Calculated properties

DFT (r2SCAN) gives ZrCu4 (I4/m) a resistivity times mean free path along worst axis of 18.4 ×10⁻¹⁶ Ω m².
DFT (r2SCAN) gives KLi2AsS4 (I-42m) an electron mass (in the ab plane) of 0.70 m_e and an electron mass (along c) of 0.55 m_e.
DFT (r2SCAN) gives ZrCoCu2 (I4/mmm) (remark: metallic, and in good metals electrons carry most of the heat) a bulk over shear modulus of 3.23, a longitudinal sound speed of 5.16 km/s, a transverse sound speed of 2.42 km/s, a mean sound speed of 2.72 km/s, a Debye temperature of 341 K and a minimum lattice thermal conductivity of 0.98 W/(m K).
DFT (r2SCAN) gives Na3MnCr3Se8 (R-3m) an energy above hull of 0.0 meV/atom, a cohesive energy of 3.50 eV/atom and a density of 4.63 g/cm³.
DFT (r2SCAN) predicts that BaZnSn3 (I4mm) has an interband ε2 (3 eV) of 19 and an interband ε2 (5 eV) of 4.9.
DFT (r2SCAN) gives Rb2K3NaF6 (C2/m) a mean Bader charge (Rb) of 0.88 e, a mean Bader charge (K) of 0.87 e, a mean Bader charge (Na) of 0.91 e and a mean Bader charge (F) of -0.88 e.
r2SCAN shifted to the HSE06 gap predicts that RaAuO2 (C2/m) has a calculated onset above band gap of 0.72 eV, an onset of direct absorption at 10 per μm of 3.77 eV, a direct absorption at 589 nm of 0.00 per μm and an efficiency of an ideal solar cell 0.5 μm thick by direct absorption of 2.7 %.
r2SCAN+rVV10 gives TlGa5I6 (C2/m) a mean Bader basin volume (Tl) of 32.1 Å³, a mean Bader basin volume (Ga) of 24.6 Å³ and a mean Bader basin volume (I) of 45.3 Å³.
r2SCAN shifted to the HSE06 gap predicts that Pr2Si2O7 (P21/c) (remark: 4f levels left out) has an onset of direct absorption at 1 per μm of 7.04 eV, a calculated onset above band gap of 0.20 eV, an onset of direct absorption at 10 per μm of 7.45 eV, a direct absorption at 589 nm of 0.00 per μm and an efficiency of an ideal solar cell 0.5 μm thick by direct absorption of 0.0 %.
r2SCAN+rVV10 predicts that GdTeAt (Pmmn) has an electron mass (along b) of 1.1 m_e, an electron mass (along a) of 1.5 m_e and an electron mass (along c) of 2.7 m_e.
r2SCAN+rVV10 predicts that AuPbSb (P63mc) has an electrons per atom (filled shells, Sb 5s) of 1.7, a band centre from the Fermi level (filled shells, Sb 5s) of -9.50 eV, an electrons per atom (filled shells, Sb 5p) of 3.5 and a band centre from the Fermi level (filled shells, Sb 5p) of -3.27 eV.
DFT (r2SCAN) gives Ti3Fe2Be (P4/mmm) an interband ε2 (3 eV) of 30 and an interband ε2 (5 eV) of 8.9.